{"compound": "orthorhombic Zn₂PbSiN₄", "space_group": "Pmn2₁, orthorhombic", "method": "DFT-r2SCAN", "bulk modulus [GPa]": 165}
{"compound": "triclinic Mg₅O₁₀As₂", "space_group": "P1̄, triclinic", "method": "r2SCAN+U", "bulk modulus [GPa]": 63}